Formula & Symmetry & System & lab value & Functional & Remark & Result \\
\hline
Cu$_2$CoI$_4$ & Fmm2, orthorhombic & - & - & r²SCAN & doubtful & electron band mass 1.86 mₑ \\
MnF$_2$ & I4/mmm, tetragonal & - & MnF2 (rutile, P42/mnm): band gap 9.0 eV & PBEsol+DMFT & - & theoretical band gap E$_g$ 6.44 eV \\
TaNbRu$_3$ & Cmmm, orthorhombic & - & - & BEEF-vdW & doubtful: it includes the strain energy of another functional's geometry & heat of formation -0.20 eV atom⁻¹ \\
Co$_5$CuAl$_4$ & P4/mmm, tetragonal & pressurized to 5 GPa & - & r²SCAN & - & cell parameter a 2.815 angstrom; lattice constant c 13.88 angstrom; density ρ 7.039 g/cm3; mean nearest-neighbor separation 2.420 angstrom; shortest bond length from Al to its first coordination sphere 2.413 angstrom; distance from Al to its farthest first-shell neighbor 2.815 angstrom \\
chalcopyrite CdSiP$_2$ & - & -0.75% biaxial strain parallel to (001) & unstrained CdSiP2 (chalcopyrite, I-42d): hole mass 0.7 m_e & OFR2 & - & directionally averaged hole effective mass (harmonic mean) 0.292 mₑ; strain-induced change in total energy 0.838 meV per atom; half-trace of the in-plane stress tensor (compression negative) -0.783 GPa \\
Y$_8$InSb$_3$Te$_4$ & R-3m, rhombohedral & - & - & MACE-MPA-0 (machine-learned potential) & - & incompressibility 54 GPa \\
NaZrPO$_5$ & C2/c, monoclinic & - & - & mBJ & - & strong optical absorption onset E$_{onset}$ at 10 μm⁻¹ 5.412 eV; power reflection coefficient at 589 nm 6.610 %; 589 nm refractive index 1.692; extinction coefficient at 589 nm 0.000; 193 nm refractive index 2.226; extinction coefficient at 193 nm 0.939 \\
FeCo$_2$Pt$_4$Ni & P2/m, monoclinic & +1% biaxial strain parallel to (100) & - & GGA-PBEsol & - & distance from Ni to its farthest first-shell neighbor 2.698 angstrom; out-of-plane strain ε$_⊥$ for the (100) orientation -0.938 % \\
Cr4AgHgSe8 & F-43m & - & - & optPBE-vdW & - & net magnetization 0.79 Bohr magnetons per atom \\
defect chalcopyrite HgIn$_2$Te$_4$ & - & - & - & r²SCAN & - & directionally averaged hole effective mass (harmonic mean) 0.206 mₑ \\
Zn$_6$NSbBi$_2$ & Fm-3m, cubic & - & - & r²SCAN & - & volume 20.4 A^3/atom \\
Cs$_4$RbAuO$_2$Se & P4/mmm, tetragonal & - & - & AM05 & - & heat of formation -1.16 eV atom⁻¹ \\